* Sr3Al2O6 in I4/mmm: PBEsol bulk modulus 131 GPa
* Cd4Hg2S3Te2Se in Cm: Stillinger-Weber (force field) bulk modulus 54 GPa
* Nb4ZrS9Te in #156: HSE06+D3(BJ) bulk modulus 55 GPa
* ZrV3C4 in #221: PBEsol bulk modulus 285 GPa
* Li2MgCl2Br2 in #65: PBEsol bulk modulus 25 GPa
* Zr3Ir2AgAl3 in #189: PET-MAD-S 1.6 (machine-learned potential) bulk modulus 141 GPa
* SrPb2Br5Cl in Cm: PET-OMat-S (machine-learned potential) bulk modulus 12 GPa
* Ti3MoAl2 in #164: EAM (force field) bulk modulus 104 GPa